compound & symmetry & system & observed & method & remark & result \\
\hline
TaAgPtZn & I-4m2 & on the lattice of TaRhPtZn & - & r2SCAN & without LO-TO splitting & top zone-centre optical mode 212 1/cm \\
PtCd2 & Fm-3m & - & - & LDA+SOC & - & density of states N(E) averaged over approximately E_F ± 0.2 eV 0.320 states/eV per atom; average v_F 9.878 10⁵ m/s \\
GaHg₂Ag & R3m & - & - & HSE06 & - & ΔH_f 0.06 eV atom⁻¹ \\
zinc-blende CdS & F4̄3m & +1% uniaxial strain parallel to [001] & unstrained CdS (sphalerite, F-43m): band gap 2.4 eV & PBEsol & - & theoretical minimum vertical band gap 0.994 eV \\
SnPb₅S₂Te₄ & Pm & - & - & r2SCAN+rVV10 & - & volume per atom 31.1 Å3/atom \\
Ir₃Re & P6₃/mmc & - & - & HSE06 & doubtful & density of states N(E) averaged over approximately E_F ± 0.2 eV 0.847 states/eV per atom \\
TiYBr₆ & R3 & - & - & BEEF-vdW & - & volume per atom 34.4 Å3/atom \\
Hg4SSeTe2 & R3m & - & - & PBEsol & - & lowest q = 0 optical phonon frequency ν_opt (minus sign if imaginary) 16.61 1/cm \\